rev-vdW-DF2 run on Re on W's site beside O on Se's site in free-standing monolayer 2H-WSe2 (remark: not checked against measurements) finished: pair binding energy (neutral pair from neutral constituents, positive means attraction) = -0.16 eV
r2SCAN+rVV10 run on adjacent V_Mo + H_ads pair (substitutional vanadium plus adatom) in freestanding 1L-MoS2 (2H) (remark: not checked against measurements) finished: pair binding energy (neutral pair from neutral constituents, positive means attraction) = 1.52 eV